First-principles data

When the Mg-Mn-Ni compound Mg2MnNi3 (P6_3/mmc) is calculated with DFT-r2SCAN, the resistivity times mean free path along worst axis is 15.3 ×10⁻¹⁶ Ω m² and the spin polarisation of current is 12 %.